Computed values

* amorphous-phase InGaZnO₄, Ga atom (bonded to 4 O; 3.41 Å from the defect) at an O vacancy holding two H (charge 0; as two H on metals; the missing O was bonded to 2 Ga and 1 Zn; nearest metals Ga at 1.7 Å, Ga at 1.9 Å, Zn at 2.0 Å, Zn at 3.8 Å and In at 3.9 Å): HSE06 on r²SCAN geometries (remark: such values missed their lab check; a learned potential made the glass) C_Q(⁷¹Ga) 12.9 MHz